Simulation summary

Te_Si at the ISF on the (111) plane in cubic silicon carbide (SiC) (F-43m) (defect charge 0, its bulk site taken as zero) was studied in PBEsol on rescaled r2SCAN geometries (VASP) (remark: not checked against measurements; the charge may not stay on the guest; a lower structure may be missing), where its site energy ΔE in a hexagonal (h) stacking environment, 0.3 Å from the centre of the planar defect towards the cation-terminated face equals 0.674 eV, its E_site (hexagonal stacking, 2.2 Å from the fault midplane toward the anion face) equals 0.656 eV and its site energy at 4.7 Å from the fault center toward the anion face (cubic stacking) equals 0.300 eV.